Q: What does r2SCAN+rVV10 give for BaLaAgS3 (C2/m)?
A: The EFG tensor eigenvalue Vzz for Ag is -5.19 ×10²¹ V/m², the asymmetry parameter η of the Ag EFG tensor is 0.41, the EFG tensor eigenvalue Vzz for Ba is 4.13 ×10²¹ V/m², the asymmetry parameter η of the Ba EFG tensor is 0.80, the magnitude of e²qQ/h at the Ba site is 23.6 MHz and the maximum barium nuclear quadrupole resonance (NQR) frequency is 13.0 MHz.

Task: estimate the r²SCAN result for WPt9Cu2 (P4/mmm).
Answer: R at λ = 450 nm 64 %, R at λ = 550 nm 69 %, R at λ = 633 nm 72 % and R at λ = 650 nm 72 %